We ran r2SCAN meta-GGA on Lu7Nb8AlC16 (P-1) (no spin) and found that its density is 9.22 g/cc, its atomisation energy per atom is 7.06 eV per atom and its total DOS at the Fermi energy is 0.15 per eV per atom.

When Rb2NaInCl6 (Fm-3m) is calculated with r2SCAN+rVV10, the density is 3.13 g/cc, the E$_{hull}$ (compound itself excluded from the hull) is 7 meV atom⁻¹ and the atomisation energy per atom is 3.32 eV per atom.

We ran r2SCAN meta-GGA on BaSnGeO$_5$ (No. 15) and found that its density is 5.88 g/cc and its atomisation energy per atom is 5.17 eV per atom.

When La4N3 (R-3m) is calculated with rev-vdW-DF2, the density is 6.58 g/cc, the E$_{hull}$ (compound itself excluded from the hull) is -9 meV atom⁻¹ and the total DOS at the Fermi energy is 0.50 per eV per atom.

We ran r2SCAN meta-GGA on ScRh2Si (Cmcm) and found that its density is 7.77 g/cc, its E$_{hull}$ (compound itself excluded from the hull) is 43 meV atom⁻¹, its atomisation energy per atom is 5.92 eV per atom and its total DOS at the Fermi energy is 0.43 per eV per atom.

When γ-Sr$_2$GeSe$_4$ is calculated with r2SCAN+rVV10, the density is 4.66 g/cc, the E$_{hull}$ (compound itself excluded from the hull) is -12 meV atom⁻¹ and the atomisation energy per atom is 4.19 eV per atom. When it is measured, the density is 4.66 g/cm³ (orthorhombic, calculated from lattice parameters).

When alpha-PbO$_2$ (No. 60) is calculated with r2SCAN+rVV10, the density is 9.79 g/cc, the atomisation energy per atom is 3.96 eV per atom and the total DOS at the Fermi energy is 0.018 per eV per atom. In experiments on PbO2 (Pbcn), the density is 9.8 g/cm³ (α (columbite), X-ray). In experiments on PbO2 (P42/mnm), the cohesive energy is 970.7 kJ/mol (298.15 K, atomisation enthalpy at 298 K).

We ran r2SCAN meta-GGA on Zr$_2$CoNi (No. 38) and found that its density is 7.60 g/cc, its E$_{hull}$ (compound itself excluded from the hull) is 47 meV atom⁻¹, its atomisation energy per atom is 5.53 eV per atom and its total DOS at the Fermi energy is 0.80 per eV per atom.

When BaW2TeO9 (P21) is calculated with r2SCAN meta-GGA, the density is 7.02 g/cc, the E$_{hull}$ (compound itself excluded from the hull) is 8 meV atom⁻¹ and the atomisation energy per atom is 5.81 eV per atom.

We ran r2SCAN+U on SrFeTeO6 (C2) and found that its density is 4.93 g/cc and its E$_{hull}$ (compound itself excluded from the hull) is 17 meV atom⁻¹.

When Cu$_2$CdSiSe$_3$S (No. 31) is calculated with r2SCAN meta-GGA, the density is 5.17 g/cc, the E$_{hull}$ (compound itself excluded from the hull) is 2 meV atom⁻¹ and the atomisation energy per atom is 3.53 eV per atom.

We ran r2SCAN+rVV10 on Mn$_5$Co$_3$ (No. 65) and found that its density is 7.76 g/cc, its E$_{hull}$ (compound itself excluded from the hull) is 51 meV atom⁻¹, its atomisation energy per atom is 4.21 eV per atom and its total DOS at the Fermi energy is 0.25 per eV per atom.

When LiHoW$_2$O$_8$ (No. 15) is calculated with r2SCAN meta-GGA, the density is 7.96 g/cc and the E$_{hull}$ (compound itself excluded from the hull) is -20 meV atom⁻¹.

When ScOs$_2$ (No. 227) is calculated with r2SCAN+rVV10, the density is 14.33 g/cc, the E$_{hull}$ (compound itself excluded from the hull) is 74 meV atom⁻¹, the atomisation energy per atom is 7.45 eV per atom and the total DOS at the Fermi energy is 0.98 per eV per atom.

When Ni$_2$PtSi (No. 127) is calculated with r2SCAN meta-GGA, the density is 11.83 g/cc, the E$_{hull}$ (compound itself excluded from the hull) is 29 meV atom⁻¹, the atomisation energy per atom is 5.39 eV per atom and the total DOS at the Fermi energy is 0.29 per eV per atom.

When Zr$_{11}$Sn (No. 194) (NM calculation) is calculated with r2SCAN meta-GGA, the density is 6.71 g/cc, the atomisation energy per atom is 5.60 eV per atom and the total DOS at the Fermi energy is 0.759 per eV per atom.